Calculated properties

crystal, space group, case, functional, remark, result
Ru(PF3)2 on Ru/Si-terminated RuSi(110) (CsCl prototype), -, -, rev-vdW-DF2, this method missed its lab check, "E_f (vs. Ru(s), HF(g), PH3(g), H2(g)) -4.48 eV"
the aqueous reaction H3PO4 + SiCl(OH)2(NHSiH3) → SiH3(NH2) + SiCl(OH)2(OP(O)(OH)2), -, "undissociated molecules at 1 mol/L in pure water, no explicit solvent", ωB97M-V/C-PCM//B3LYP-D4, checked against only a few measurements, Gibbs free energy change for the reaction at 25 °C -22.8 kJ mol⁻¹
OH-terminated amorphous Al2O3 (7.2 OH nm⁻²), -, "reaction O-H* + Mo(NMe2)4 → O-Mo(NMe2)3* + HNMe2 (Mo(NMe2)4 = tetrakis(dimethylamido)molybdenum) at a full inhibitor layer of acetylacetone (enol) (bound by Hacac + OH* → C5H7O2* + H2O; 3.6 per nm²), 1.11 nm² supercell", HSE06-D3(BJ)//r²SCAN+rVV10, "not checked against measurements; a surface atom is drawn up, over an unknown barrier; one patch of a glass that a learned potential made; the slab has a lower form", "reaction energy before product desorption, relative to the separated reactants 1.56 eV; overall reaction energy, separated reactants to separated products 0.39 eV"
Cu(111) (clean surface), -, "reaction Hf(OiPr)4 → Hf(OiPr)3* + OiPr* (Hf(OiPr)4 = tetraisopropoxohafnium) at a full inhibitor layer of acetylacetone (enol) (bound by Hacac → C5H7O2* + ½ H2; 2.7 per nm²), 1.48 nm² supercell, gas pressure 10 Pa", transition-state theory on r²SCAN+rVV10, "not checked against measurements; a product has no bond to the surface, and might desorb; an unconfirmed saddle; includes a rearrangement of the surface; the inhibitors move aside, over an unknown barrier; with estimated vibrations", log10 of the reverse rate constant in s⁻¹ at 250 °C 0.3
amorphous SiO2 with 4.1 OH per nm², -, "reaction C4H12NOSi* + H* → C4H13NOSi at a full inhibitor layer of bis(dimethylamino)dimethylsilane (bound by SiMe2(NMe2)2 + H* → SiC4H12N* + C2H7N; 2.1 per nm²), 1.45 nm² cell", HSE06-D3(BJ)//r²SCAN+rVV10, r2SCAN+rVV10 missed its lab check on layers' densities and losses; one patch of a glass that a learned potential made; the adsorbed product is no minimum; the slab has a lower form, energy of reaction to the adsorbed products 1.77 eV; desorption energy E_des of the gas-phase product 0.67 eV
gaseous Zn(GeH3)Cl⁻, -, "doublet, anion of: chloro(germyl)zinc", ωB97X-D3(BJ), -, R_Zn–Ge 2.486 Å; R_Zn–Cl 2.287 Å; angle Cl-Zn-Ge 118 deg
the gas-phase dissociation Mo(tBu)F5 → MoF5 + tBu, -, -, B2GP-PLYP-D3(BJ)//ωB97X-D3(BJ), not checked against measurements, bond dissociation energy D_0 1.08 eV
the reactant complex of the gas-phase abstraction RuCl2(CO)3 + SiH3 → RuCl(CO)3 + SiH3Cl, -, doublet, r²SCAN-D4//ωB97X-D3(BJ), not checked against measurements, ΔH(298 K) relative to separated reactants -84.2 kJ mol⁻¹
amorphous In-Zn-O with In:Zn = 1:2, -, "In atom (bonded to 6 O; 3.48 Å from the defect) at an O vacancy (charge +2; the missing O was bonded to 4 In; nearest metals In at 2.4 Å, In at 2.4 Å, In at 2.5 Å, In at 2.7 Å and Zn at 3.0 Å)", DFT (r2SCAN), "not checked against measurements; a learned potential made the glass; the structure isn't a minimum in HSE06; without the cell's charged background, about 0.2 eV higher per unit of positive charge; with the core hole its sign may differ", In 1s BE shift (initial state only) vs. mean In BE of the defect-free film -0.11 eV; initial-state ΔBE(In 1s) vs. the same atom without the defect -0.10 eV
polar orthorhombic (Pca21) ZrO2 with Sc on 3.12% of the cation sites and Nb on 3.12% of the cation sites, -, "stress-free, one quasi-random Zr30ScNbO64 cell, single domain, axis 1 the long one and 3 along the polarization as counted from fluorite", DFT-LDA, not checked against measurements, piezoelectric modulus e33 -1.76 C m⁻²; piezoelectric modulus e31 -1.29 C m⁻²; piezoelectric modulus e32 -1.74 C m⁻²; piezoelectric modulus e15 -0.20 C m⁻²; piezoelectric modulus e24 0.78 C m⁻²
the reaction cyclo[C(CH2CH3)(O)CHCHCHCH]* → CH3CH2C(O)CHCHCHCH* on Co(0001), -, -, RPBE//rev-vdW-DF2, not checked against measurements, ΔrE for separately adsorbed species -0.03 eV
polar orthorhombic Hf0.5Zr0.5O2 (space group Pca2_1) with 6.25% of the cations replaced by Ge and 6.25% by Ti, -, "σ = 0, Hf14Zr14Ge2Ti2O64 SQS (one configuration), monodomain, direction 1 = longest axis, direction 3 = +P defined from the fluorite structure", r²SCAN+rVV10, "not checked against measurements; uncertain, as one strain is very soft; functionals disagree widely", piezoelectric tensor component d33 -3.2 pm/V
w-AlN with 6.25% Zr and 2.08% compensating vacancies on the cation sublattice, -, "(0001) film, εxx = εyy = -3%, single SQS cell (Al44Zr3N48)", r²SCAN+rVV10, -, CN_eff(Al) 4.0; average bond distance of Al to its bonded neighbors 1.866 Å; CN_eff(Zr) 3.9; average bond distance of Zr to its bonded neighbors 2.024 Å; CN_eff(N) 3.9; average bond distance of N to its bonded neighbors 1.872 Å
amorphous In-Ga-O with In:Ga = 1:1, -, "O atom (bonded to 2 In and 1 Ga; 1.76 Å from the defect) at interstitial H (charge -1; as a hydroxyl; nearest metals Ga at 2.4 Å, Ga at 2.5 Å, In at 2.7 Å, In at 2.7 Å and Ga at 2.7 Å)", LAK on r²SCAN geometries, "such values missed their lab check; a learned potential made the glass; metals trap two of the electrons, and in HSE06 such forms are almost never as stable as charge +1; includes a lasting rearrangement of the glass", ¹⁷O C_Q 2.42 MHz
β-Si3N4, P63/m, "Sb on Si's site, net spin 0 μB at charge +1 and 1 μB at charge 0", hybrid DFT (HSE06), one charge is never the lowest (negative U); such values missed their lab check, "Franck–Condon relaxation energy in charge state +1 after a vertical transition from charge state 0 1.30 eV; mean number of phonons emitted (Huang–Rhys factor) on relaxing in charge state +1 from the charge 0 geometry 29; ħω_eff, charge state q = +1, along the +1/0 configuration coordinate 39 meV; Franck–Condon relaxation energy in charge state 0 after a vertical transition from charge state +1 1.19 eV; mean number of phonons emitted (Huang–Rhys factor) on relaxing in charge state 0 from the charge +1 geometry 27; ħω_eff, charge state q = 0, along the +1/0 configuration coordinate 39 meV"
amorphous In-Ga-Zn oxide (In:Ga:Zn = 1:1:4), -, "O atom (bonded to 1 Ga and 2 Zn; 3.56 Å from the defect) at an O vacancy holding one H (charge -1; as H on metal; the missing O was bonded to 1 Ga and 2 Zn; nearest metals Ga at 1.9 Å, Zn at 2.0 Å, Zn at 2.5 Å, Zn at 3.5 Å and Zn at 3.6 Å)", HSE06 on r²SCAN geometries, "such values missed their lab check; a learned potential made the glass; metals trap two of the electrons, and in HSE06 such forms are almost never as stable as charge +1; includes a lasting rearrangement of the glass", ¹⁷O C_Q 4.17 MHz
wurtzite Al0.83Sc0.17N with La on 16.7% of the cation sites, -, "stress-free, one quasi-random Al32Sc8La8N48 cell", r²SCAN+rVV10, -, piezoelectrically stiffened longitudinal sound velocity along the c axis 7.90 km/s
otherwise clean InP(110) surface, -, "reaction C2H5* → H* + C2H4(g) (β-hydride elimination; the group's β H atom goes to a surface P atom that is bonded to its site) at two bonded surface atoms (In-C2H5 and bare P), 1.47 nm² surface cell", rev-vdW-DF2//r²SCAN+rVV10, not checked against measurements; the reference surface relaxed to a lower form, "reaction energy including product desorption 0.58 eV; ΔE(ads. products), pre-desorption reaction energy 0.51 eV; desorption energy E_des (gaseous product) 0.06 eV"
ion-pair process e⁻ + RhH(CO) → [RhH]⁻ + [CO]⁺ + e⁻ (gas phase), -, -, B2GP-PLYP-D3(BJ)//ωB97X-D3(BJ), not checked against measurements; spin-contaminated, thermochemical onset at 0 K 15.72 eV
gaseous BCl(NEt2)⁻, -, anion of: chloro(diethylamido)boron, ωB97M-V//ωB97X-D3(BJ), -, spin multiplicity of the ground state 1
"Si0.5Ge0.5(100)-(2×1), with one H on each dimer atom", -, "C atom (in C12H15Ru; bonded to 2 H and 2 C; one of 2 alike) of reacted (benzene)(1,3-cyclohexadiene)ruthenium (turned into C12H15Ru (with H from the slab, on Si)), coverage 0.82 per nm²", PBEsol ΔSCF on r²SCAN+rVV10 geometries, not checked against measurements; one random arrangement of the alloy; other products may be lower, core-level C 1s binding-energy shift (relative to C bonded to 2 H and 2 C in gaseous Ru(C6H6)(chd)) -0.15 eV
amorphous SiOₓ (x = 1.5) containing one interstitial In atom, -, averaged over cells with only the lowest-energy site of each counted, HSE06 on r²SCAN geometries, not checked against measurements; the glass is a bond-switching model, trap level Et − Ev (+1/0) 2.64 eV
gaseous GeOBr2, -, name: dibromooxogermanium, binary-encounter-Bethe (BEB) theory on Hartree-Fock orbitals with an ωB97M-V threshold, not checked against measurements, total ionization cross section at an incident electron energy of 12 eV 0.341 Å²; total ionization cross section at an incident electron energy of 15 eV 1.73 Å²; total ionization cross section at an incident electron energy of 20 eV 4.60 Å²; total ionization cross section at an incident electron energy of 30 eV 8.28 Å²; total ionization cross section at an incident electron energy of 50 eV 11.2 Å²; total ionization cross section at an incident electron energy of 70 eV 11.6 Å²
Zn at the Σ9 (221)[1-10] symmetric tilt grain boundary in bcc Mo, -, "substituting on the most open Mo site, one solute atom per 0.89 nm²", DFT (r2SCAN), this method missed its lab check, "ΔE_seg (bulk Mo substitutional reference, negative = exothermic segregation) -0.37 eV"